{"compound": "L21 InCu2Sc", "method": "GGA-PBEsol", "remark": "without LO-TO splitting", "highest zone-center phonon [cm⁻¹]": 237}
{"compound": "AlBP2", "space_group": "No. 115", "system": "at 8 GPa", "method": "GGA-PBEsol", "computed smallest direct gap [eV]": 0.450}
{"compound": "ScAgS2", "space_group": "No. 156", "method": "r2SCAN-L", "computed smallest direct gap [eV]": 2.077}
{"compound": "ordered Cs0.5K0.5H", "space_group": "No. 160", "method": "r²SCAN", "static dielectric constant": 7.6}
{"compound": "Zn4PtAu2", "space_group": "No. 166", "method": "GGA-PBEsol", "formation energy [eV per atom]": -0.29}
{"compound": "ZnRhIrTa", "space_group": "No. 119", "method": "GGA-PBEsol", "bulk modulus [GPa]": 260}
{"compound": "AuKGe2", "space_group": "No. 123", "method": "optPBE-vdW", "remark": "doubtful: the gap is so narrow that the bands may be inverted", "electron effective mass [electron masses]": 0.44}
{"compound": "Ta2P3", "space_group": "No. 187", "method": "LAK", "formation energy [eV per atom]": -0.66}